Computed values

We ran GGA-PBEsol on a neutral Se vacancy in a sheet of ordered GeS$_{0.5}$Se$_{0.5}$ (periodic cell with 32 atoms) (remark: doubtful) and found that its electron affinity is 3.66 eV. We ran GGA-PBEsol on a (11$\bar{2}$0) slab of HfZrCN in R3m (t$_{film}$ = 9.7 Å) and found that its density of states within about 0.2 eV of the Fermi level is 0.378 states/eV per atom. When a 2D form of ordered GaTe$_{0.5}$Se$_{0.5}$ in P6$_{3}$mc (1 layer thick) is calculated with HSE06@PBE (remark: doubtful), the electron affinity is 3.83 eV. When the (11-20) surface of InGaAlSb3 in P3m1 (8.9 Å film) is calculated with GGA-PBEsol, the surface energy is 0.50 J/m². We ran GGA-PBE on the (11-20) surface of HfTaNb2N4 in P3m1 (7.5 Å film) and found that its surface energy is 2.43 J/m². When Al$_{3}$SbAs$_{2}$ in Cmc2$_{1}$ is calculated with PET-MAD-S 1.6 (machine-learned potential), the bulk modulus is 62 GPa. When a 2D form of aluminium nitride (AlN) is calculated with GGA-PBE, the electron affinity is 2.41 eV. When the (100) surface of Li2AgCd in F-43m (4.6 Å film) is calculated with PBE+D3, the work function is 3.48 eV. When Nb substituting for Mo in WMoO6 in P4mm (1 in 4) is calculated with GGA-PBE, the lattice constant a is 5.361 Å, the lattice constant c is 4.059 Å, the mean distance from the doped site to its 5 nearest neighbours is 1.937 Å and the change in volume per atom is 0.934 %. When the (10-11) surface of MgAl4 in R-3m (10.1 Å film) is calculated with PET-MAD-S 1.6 (machine-learned potential), the surface energy is 0.94 J/m². We ran GGA-PBE on Sn-site Ga (site 1 of 2) in NaLiSn$_{4}$As$_{4}$ in P$\bar{1}$ (1 out of 12) and found that its substitution energy is 0.09 eV. When Cu$_{2}$In$_{2}$STe$_{3}$ in C2 is calculated with r²SCAN (remark: doubtful: it includes the strain energy of another functional's geometry), the formation energy is -0.42 eV per atom. When a (010) slab of La$_{2}$ScInO$_{6}$ in P2$_{1}$/c (t$_{film}$ = 8.8 Å) is calculated with MACE-MPA-0 (machine-learned potential), the surface energy is 1.04 J/m². When the (100) surface of Si2CN4 in Aea2 (8.3 Å film) is calculated with GGA-PBE (remark: doubtful: it includes the strain energy of another functional's geometry), the surface energy is 1.20 J/m². We ran GGA-PBEsol on PtNiSi in I$\bar{4}$m2 and found that its formation energy is -0.63 eV per atom. We ran r²SCAN on a neutral N vacancy (site 3 of 3) in ordered Hf$_{0.6}$Zr$_{0.4}$N in C2/m (periodic cell with 30 atoms) and found that its mean outward shift of the defect site's first shell of neighbours is 0.035 Å and its largest shift of a host atom is 0.049 Å.